First-principles data

crystal  space group  case  theory  remark  result  expt.
monoclinic YCN  C2/m  (010) facet, 9.3-Å-thick slab  r2SCAN meta-GGA  -  ionization potential 2.89 eV  -
SiC  Ama2  (100) surface, 8.6 Å film  AM05  doubtful: it includes the strain energy of another functional's geometry  surface energy γ 0.62 J/m²  SiC (hexagonal, P63mc): mean surface energy 3 J/m²
orthorhombic ordered Mg$_{0.2}$Cd$_{0.6}$Hg$_{0.2}$Te  Imm2  -  MACE-MPA-0 (machine-learned potential)  -  bulk modulus 34 GPa  -
rhombohedral ordered YGa$_{0.5}$In$_{0.5}$N$_2$  R-3m  neutral $\mathrm{Vac_{In}}$, supercell of 32 atoms  r2SCAN meta-GGA  doubtful: the moment doesn't fit the electron count, so bands are partly filled on this k-mesh  net magnetic moment of the simulation cell (spin only) 2.804 Bohr magnetons; max. atomic spin moment m$_s$ 0.291 Bohr magnetons  -
VNi$_2$  -  thin film exposing the (001) face, thickness of about 8 Å, with substitution of the outermost Ni by Ag  DFT (PBEsol)  -  average nearest-neighbour interatomic distance 2.456 angstrom; thickness between the outermost atoms 7.113 angstrom; distance from a substituent to the closest unsubstituted atom of the slab 2.773 angstrom  -
hexagonal Ca$_2$Y$_2$CAs$_2$  P-6m2  $\mathrm{Se_{As}}$, doped with 12.5% selenium  MS2  doubtful  N(E) within ~0.4 eV of E$_F$ 0.191 states/eV per atom  -
rhombohedral CSi$_7$  R3m  (11-20) facet, 7.3-Å-thick slab  DFT-LDA  doubtful: it includes the strain energy of another functional's geometry  surface energy γ 1.30 J/m²  -
monoclinic CuAl$_3$  C2/m  (010) facet, 7.0-Å-thick slab  DFT (PBE)  doubtful: the k-mesh, or the interpolation on it, may be too coarse  N(E) within ~0.2 eV of E$_F$ 0.405 states/eV per atom  -